RhNbSi (space group Pnma, no. 62) | r²SCAN | ΔHf: -0.93 eV per atom
Cs2PdAg2 (space group R-3m) | r²SCAN | ΔHf: -0.02 eV per atom
Zr2La2O5Se2 (space group I4/mmm, no. 139) | r²SCAN | ΔHf: -3.33 eV per atom
Ru5Ir (space group P-62m) | r2SCAN+rVV10 | ΔHf: -0.04 eV per atom
MoLa6O12 (space group R-3, no. 148) | r2SCAN+rVV10 | ΔHf: -3.50 eV per atom
CH2ClF (space group P21, no. 4) | rev-vdW-DF2 | ΔHf: -0.64 eV per atom
Zr10In3Sb3 (space group P-62m) | r²SCAN | ΔHf: -0.61 eV per atom
Ba2Bi2O5 (space group P21/c) | r2SCAN+rVV10 | ΔHf: -2.16 eV per atom
K2GeSi6O15 (space group P-1) | r²SCAN | ΔHf: -2.79 eV per atom
In2HgSe3 (space group R3m, no. 160) | r2SCAN+rVV10 | ΔHf: -0.43 eV per atom
HfCoGa (space group P-62m) | r²SCAN | ΔHf: -0.51 eV per atom
Ti6C2O (space group P42/mnm, no. 136) | r²SCAN | ΔHf: -1.18 eV per atom
Ga3PSe3 (space group Pmn21, no. 31) | r2SCAN+rVV10 | ΔHf: -0.64 eV per atom
ZnGeTeO6 (space group P312, no. 149) | r²SCAN | ΔHf: -1.45 eV per atom
CaGeP2O8 (space group C2/c, no. 15) | PBE0 | ΔHf: -2.43 eV per atom
antiperovskite K3OI | r²SCAN | ΔHf: -1.42 eV per atom